1. TiN (100), bare, reaction MoCl5 → MoCl4* + Cl* at a full inhibitor layer of butanoic acid (bound by nPrCOOH → C4H7O2* + ½ H2; 5.6 per nm²), 1.78 nm² periodic slab model: r2SCAN+rVV10 (remark: an unconfirmed saddle) Bader charge of the reacting Ti atom at the transition state 2.05 e, Bader charge of the reacting Mo atom at the transition state 1.79 e, Bader charge of the reacting Cl atom at the transition state -0.67 e
2. bare TiSi2 (C54) (001), reaction MoCl5 → MoCl4* + Cl* at a full inhibitor layer of bis(dimethylamino)dimethylsilane (bound by SiMe2(NMe2)2 → SiC4H12N* + C2H6N*; 1.3 per nm²), less one molecule per cell,, 1.57 nm² periodic slab model: r2SCAN+rVV10 (remark: its electronic state is in doubt; the slab has a lower form) Bader charge of the reacting Ti atom at the transition state 1.38 e, Bader charge of the reacting Si atom at the transition state -0.42 e, Bader charge of the reacting Mo atom at the transition state 1.16 e, Bader charge of the reacting Cl atom at the transition state -0.65 e